crystal	space group	case	functional	remark	density of states N(E) averaged over approximately E<sub>F</sub> ± 0.4 eV [states/eV per atom]
La6RhTe2	P-62m	-	DFT (r2SCAN)	-	0.982
hexagonal Sr<sub>2</sub>NiCuSb<sub>2</sub>	No. 187	Al<sub>Ni</sub>, site fraction 1/4	hybrid DFT (HSE06)	doubtful	0.184